DFT results

We ran r2SCAN+rVV10 on a cubic ZnS (111)B/hexagonal Sr3GaN3 (0001) junction, coincidence cell 2 and found that its W_sep is 1.36 J/m², its shortest distance across the interface is 1.89 Å and its interface dipole potential step ΔV is 1.25 eV.
We ran r2SCAN+rVV10 on a MAX-phase Ti2AlN (0001)/fluorite ThO2 (111) junction (remark: this method failed a lab check: work of separation) and found that its W_sep is 1.94 J/m².
When Al-terminated Ti2AlC (0001) (211 MAX structure) covered by Y (0001) is calculated with r2SCAN+rVV10, the W_sep is 2.66 J/m², the Wad (capped at 2γ_metal) is 2.42 J/m², the angle of contact is 0 ° and the equilibrium interfacial distance d0 is 2.46 Å.
When Cd3Te2S [#9] (carriers: holes) is calculated with HSE06, the HSE06 hole effective mass along the lightest direction is 0.33 m_0, the mh* in the heaviest direction (HSE06) is 1.17 m_0, the assured DOS mass md* for holes from HSE06 is 0.57 m_0, the Nv*K* for holes (HSE06) is 1.0, the assured p-type complexity factor at the HSE06 level is 1.0 and the minimum same-k energy spacing between the topmost valence band and the next near the valence band maximum in HSE06 is 0.07 eV.